Calculated properties

- hydroxylated anatase TiO₂(001), OH_t density = 4.7 nm⁻² (t = terminal), reaction O-H* + SiH2Cl2 → O-SiH2Cl* + HCl (first ligand exchange), 1.28 nm² surface cell: rev-vdW-DF2//r2SCAN+rVV10 (remark: not checked against measurements; a more strongly bound state lies off this path) adsorption energy prior to reaction, negative for binding -0.37 eV
- amorphous ternary oxide containing gallium and zinc in a mole ratio of 2 to 1, O atom (bonded to 2 Ga and 1 Zn; 3.33 Å from the defect) at interstitial H (charge -1; as H on metal; nearest metals Ga at 1.6 Å, Ga at 2.5 Å, Zn at 2.6 Å, Ga at 2.9 Å and Ga at 3.1 Å): DFT-r2SCAN (remark: such values missed their lab check; a learned potential made the glass; usually not the lowest form at this charge) ¹⁷O C_Q 5.86 MHz, EFG asymmetry parameter η 0.55
- HfZrO4 (Pc), F on O's site next to Ti on Hf's site, polar orthorhombic phase, Hf and Zr in alternate (001) planes, charge -1, spin 1, on the O site with 2 Hf and 1 Zr at a mean 2.11 Å, about C1 symmetry, nucleus: F with 1 Ti at 2.19 Å, 1 Hf at 2.23 Å, 1 Zr at 2.24 Å and 1 O at 2.47 Å, part of the defect, 2.19 Å from the atom with the most spin: DD-PBE0 on HSE06 geometries ¹⁹F isotropic hfc constant -3.34 MHz, ¹⁹F dipolar hyperfine coupling T (A∥ = A_iso + 2T) -3.22 MHz, N↑ − N↓ in the atom's Voronoi cell 0.034 electrons
- F_O in amorphous In-Ga-Zn-O (In:Ga:Zn = 10:1:1), at the oxygen site with four indium nearest neighbours at 2.15, 2.15, 2.21 and 2.21 Å prior to defect formation: DD-PBE0 (remark: a learned potential made the glass; not checked against measurements; one site in one model) Fermi level, counted upwards from the conduction band minimum, at which the ion takes two electrons and parts into a neutral O vacancy and a distant ion (charge +1) 0.50 eV
- amorphous ternary oxide containing indium and gallium in a mole ratio of 3 to 1, In atom (neighbours O at 2.06, 2.13, 2.14 and 2.32 Å; H at 1.95 Å; nearest metal In at 3.33 Å; 1.95 Å from the defect) at interstitial H (charge -1; as H on metal; nearest metals In at 2.0 Å, In at 2.1 Å, In at 2.1 Å, In at 2.4 Å and In at 4.0 Å): r2SCAN ΔSCF (remark: not checked against measurements; a learned potential made the glass; usually not the lowest form at this charge; without the cell's charged background, about 0.2 eV higher per unit of positive charge) EB(In 3d) − ⟨EB(In 3d, defect-free film)⟩ 0.18 eV
- Sb₂Te₃, recoiling Te atom, tetradymite-type host, struck atom bonded to 6 Sb, 140-atom supercell, 0 K, lattice from r2SCAN+rVV10, kick about 3° from [112̄0], 45° from a neighbour bond, straight-line path 0.2 Å from the Te atom 4.3 Å ahead: r2SCAN molecular dynamics (remark: not checked against measurements; may depend on the cell's size, as an interstitial ended nearer an image of its vacancy; from the kinematics of one head-on collision with a free atom) threshold H ion energy for any lasting displacement damage 694 eV, threshold He ion energy for any lasting displacement damage 183 eV, threshold B ion energy for any lasting displacement damage 75.0 eV, threshold F ion energy for any lasting displacement damage 47.9 eV, threshold Ar ion energy for any lasting displacement damage 29.7 eV, threshold As ion energy for any lasting displacement damage 23.2 eV
- α-quartz SiO₂(101̄0) with a vicinal silanol density of 7.6 nm⁻², etch step (*O)3SiF + Cl2(g) → (*O)2SiClF + *OCl (Cl2 breaking the Si-O back bond), 1.31 nm² surface cell: r2SCAN+rVV10 (remark: the reference surface relaxed to a lower form; charges from the smooth valence density) transition-state Bader charge q of the reacting silicon atom 3.21 e, transition-state Bader charge q of the reacting oxygen atom -1.23 e
- shorted MIM structure with tantalum-terminated TaN(111) plates and a (100)-oriented P42/nmc ZrO₂ dielectric, 8 cation planes thick, clamped to the polar phase's lattice, pseudocubic indices, fourfold axis in the plane along the polar phase's long axis, rock-salt TaN strained to fit the film, abrupt single-domain model, planes counted from an interface, mean of both sides: r2SCAN+rVV10 (remark: not checked against measurements; an electrode reconstructed) layer-resolved density of states at EF for cation layer 1 0.225 per eV per cation, layer-resolved density of states at EF for cation layer 2 0.022 per eV per cation, layer-resolved density of states at EF for cation layer 3 0.00185 per eV per cation, layer-resolved density of states at EF for cation layer 4 0.000215 per eV per cation
- AlH3(N(CH3)3) adsorbed on Al/Ni-terminated NiAl(110) precovered with 3.0 (EtCp) per nm², 1.64 nm² cell: RPBE//rev-vdW-DF2 (remark: the same calculation in rev-vdW-DF2 missed its lab check on clean surfaces; the clean surface's cell may differ in width) change in adsorption energy relative to the clean surface (positive = weaker binding) 1.00 eV
- O₂ on the bare GaP(110) surface, coverage 0.80 per nm², reacted: split into 2 × O (on Ga and P), 1 O-O bond opened: HSE06-D3//r2SCAN+rVV10 (remark: the same calculation in r2SCAN+rVV10 missed its lab check; other products may be lower) E_ads for reactive adsorption from the gas phase (negative if exothermic) -4.62 eV
- GaN, boron–manganese defect pair (B_Ga–Mn_Ga), charge 0, spin 2, about C1 symmetry, nucleus: N with 3 Ga at 1.92 to 1.94 Å and 1 Mn at 2.00 Å, 2.0 Å from the atom with the most spin: DD-PBE0 on HSE06 geometries isotropic hyperfine parameter A_iso of ¹⁴N 2.52 MHz, nitrogen-14 anisotropic hyperfine parameter (A∥ − a)/2 -0.63 MHz, ¹⁴N NQCC -0.93 MHz, N↑ − N↓ in the atom's Voronoi cell 0.051 electrons
- one Zr adatom at the triangular-microfaceted B step of the Ti(0001) surface: r2SCAN+rVV10 (remark: this method missed its lab check on metal adatoms) adatom adsorption energy at the lower step edge, referenced to the isolated atom (negative if bound) -6.023 eV
- solid V(C16H22Si2) (C16H22Si2 has SMILES C[Si](C)(c1ccccc1)[Si](C)(C)c1ccccc1), molecular crystal, space group Pnma, 4 formula units per primitive cell: rev-vdW-DF2 mean V-C bond length 2.195 angstrom, minimum intermolecular C–H distance 2.67 angstrom, intermolecular d_min(H···H) 2.24 angstrom, minimum intermolecular Si–H distance 3.38 angstrom
- gaseous Ge(dmamp), name: (1-dimethylamino-2-methyl-2-propoxo)germanium: G0W0@ωB97X-D3(BJ)//ωB97X-D3(BJ) (remark: not checked against measurements) electron binding energy of occupied level 13, numbered downward from the highest with degenerate levels taken together 13.9 eV, electron binding energy of occupied level 14, numbered downward from the highest with degenerate levels taken together 14.1 eV, electron binding energy of occupied level 15, numbered downward from the highest with degenerate levels taken together 14.4 eV, electron binding energy of occupied level 16, numbered downward from the highest with degenerate levels taken together 14.8 eV, electron binding energy of occupied level 17, numbered downward from the highest with degenerate levels taken together 15.4 eV, electron binding energy of occupied level 18, numbered downward from the highest with degenerate levels taken together 16.8 eV
- cubic Y2O3 (Ia-3), Al on Y's site next to Si on Y's site, charge +1, on the Y site with 6 O at 2.28 Å and the Y site with 6 O at 2.25 to 2.33 Å: DFT-r2SCAN (remark: such values missed their lab check) initial-state O 1s BE shift vs. pristine bulk (one atom, 1.5 Å from defect center) -0.40 eV, initial-state O 1s BE shift vs. pristine bulk (one atom, 1.6 Å from defect center) 0.42 eV, initial-state O 1s core-level binding energy shift relative to pristine bulk for an atom 2.6 Å from the defect center (3rd highest value among 3 inequivalent site types at that distance) 0.18 eV, initial-state ΔEB(O 1s) w.r.t. perfect crystal (one atom at r = 2.6 Å from defect center, 2nd highest value of 3 site types at this r) 0.79 eV, O 1s binding energy shift from the defect-free crystal in the initial-state approximation, for one atom 2.6 Å from the defect centre (highest value of 3 site types at this distance) 1.03 eV, initial-state O 1s BE shift vs. pristine bulk (one atom, 2.8 Å from defect center) 0.07 eV
- dimerized silicon (100)-(2×1) with one Si–H bond per dimer atom, reaction Si-H* + AlH3(NMe3) → Si-AlH2(NMe3)* + H2 (ligand exchange on a hydrogen-ended surface), 1.18 nm² supercell: RPBE//r2SCAN+rVV10 (remark: not checked against measurements; includes a rearrangement after desorption) volatile by-product desorption energy -0.22 eV